DFT results

Compound; System; Method; Remark; Result
the reaction MoF2* → MoF* + F* on Mo(110) precovered with 10.7 C per nm²; 1.12 nm² cell; harmonic transition-state theory on optB88-vdW//rev-vdW-DF2; "the same calculation in rev-vdW-DF2 missed its lab check on clean surfaces' barriers; the surface itself rearranges; the layer rearranges into a lower form than its reference; the layer has a lower arrangement that the search missed; the layer rearranges into a higher form than its reference, and a lower one may exist; may include a further rebuilding of the surface; the saddle is mainly another motion than the bond's breaking"; common logarithm of the rate constant of the back reaction in s⁻¹ per site, at 300 °C and unit coverages 11.5
otherwise H-terminated Si(110); band of the Si-H stretch of SiH bonded to two Cl and Si (one mode per cell) at the reacting site after the step SiH2Cl2(g) → SiHCl2* + H* (at two bonded surface atoms (bare Si and bare Si)), 1.3 nm² surface cell; r2SCAN+rVV10; the product may have lower forms; "average length of the bonds undergoing the stretching vibration 1.474 angstrom; bond-projected interatomic force constant in Cartesian coordinates 17.6 eV/Å²"
low-density amorphous InGaZnO4 (4.75 g/cm³); O atom (bonded to 1 Ga and 3 Zn at 1.84 to 2.16 Å), non-defective cell, melt-quench realization 1; r²SCAN; "such values missed their lab check; a learned potential made the glass"; "C_Q(¹⁷O) 3.24 MHz; asymmetry parameter η of the electric field gradient tensor 0.47"
amorphous HfO2 film surface with an areal OH density of 6.7/nm²; "reaction O-H* + HfCpCl3 → O-HfCl3* + CpH (HfCpCl3 = trichloro(cyclopentadienyl)hafnium) at a full inhibitor layer of bis(dimethylamino)dimethylsilane (bound by SiMe2(NMe2)2 + H* → SiC4H12N* + C2H7N; 1.7 per nm²), less one molecule per cell,, A = 1.19 nm², P = 10 Pa"; transition-state theory on rev-vdW-DF2//r2SCAN+rVV10; "not checked against measurements; a higher saddle may lie on the way; an unconfirmed saddle; one patch of a glass that a learned potential made; other bonds change too; with estimated vibrations"; "Arrhenius parameter Ea for the rate constant from the adsorbed state at 250 °C 0.46 eV; log10[k(250 °C)/s⁻¹] for the adsorbed precursor state reacting 8.6; base-10 logarithm of the reactive sticking coefficient, 250 °C -2.5"
Al(CH2CHCH2)(C2H5)(a) → Al(C2H5)(a) + CH2CHCH2(a), RhAl(110), Al/Rh termination; -; harmonic transition-state theory on optB88-vdW//rev-vdW-DF2; "the same calculation in rev-vdW-DF2 missed its lab check on barriers; a bond is so stretched that an adsorbate may be little more than its pieces"; "log10(kf/s⁻¹) at 200 °C 11.0; log10(kf/s⁻¹) at 300 °C 11.3; log10(kf/s⁻¹) at 400 °C 11.5"
cleavage of NH2* into NH* and H* on Ru(0001) with 5.9 NH per nm² preadsorbed; supercell area of 1.02 nm²; r2SCAN+rVV10//rev-vdW-DF2; "the same calculation in rev-vdW-DF2 missed its lab check on clean surfaces' barriers; the layer rearranges into a lower form than its reference; counts from the reactant's rearranged layer"; activation energy (Ea) relative to the adsorbed reactant state 1.01 eV
low quartz (silica); P substituting for Si, net spin moment: 0 μB for charge +1, 1 μB for charge 0; r²SCAN; one charge is never the lowest (negative U); "generalized coordinate change ΔQ, charge states +1/0 4.68 amu^½ Å; maximum atomic displacement between charge states +1 and 0 0.54 angstrom"
Sc in place of Ga at the 180° domain wall on (10-10) in wurtzite GaN; the zigzag inversion boundary IDB*, charge 0, one defect per 99 Å² of wall; PBEsol on r2SCAN+rVV10 geometries; not checked against measurements; "binding energy of the defect to the domain wall, positive for attraction 0.120 eV; absolute value of the defect energy difference between the two domains 0.000 eV"